First-principles data

- Ba2ZnN2 (I4/mmm): HSE06 with spin-orbit coupling where it matters, at 300 K HSE06 electron DOS mass 1.22 m0
- monoclinic Cu2HgGeSeS3 (Cm, monoclinic): the study of doping limits (r2SCAN, against HSE06's band edges) n-type dopability limit below the conduction-band minimum (CBM) 0.14 eV, p-type doping limit above the VBM 0.18 eV, higher of the two doping limits, each measured into the gap from its band edge 0.18 eV